Calculated properties

- tetragonal Ta₅Mo₂C₅ (No. 139): DFT-r2SCAN magnetic moment 0.00 μB/atom
- rhombohedral RuRh₂ (No. 166): DFT-r2SCAN magnetic moment 0.00 μB/atom
- tetragonal SnSi₂P₃ (No. 83): DFT-r2SCAN magnetic moment 0.00 μB/atom
- tetragonal KGaSe₂ (No. 119): r2SCAN+rVV10 magnetic moment 0.00 μB/atom
- Ni3Ge2Si (P21/c): DFT-PBEsol magnetic moment 0.00 μB/atom
- orthorhombic Ca₃MgSe₄ (No. 65): r2SCAN+rVV10 magnetic moment 0.00 μB/atom
- BiTi6S13Cl (R-3): HSE06+D3 magnetic moment 0.00 μB/atom
- cubic Y₄As₃Te (No. 221): DFT-r2SCAN magnetic moment 0.00 μB/atom
- Li4MgCdAs2Te (P3m1): r2SCAN+rVV10 magnetic moment 0.00 μB/atom
- NbIr3PdAl (C2/m): DFT-r2SCAN magnetic moment 0.00 μB/atom
- triclinic RbGa₃F₈ (No. 2): r2SCAN+rVV10 magnetic moment 0.00 μB/atom
- monoclinic Mg₃Nb₄O₁₂F₂ (No. 15): DFT-r2SCAN magnetic moment 0.00 μB/atom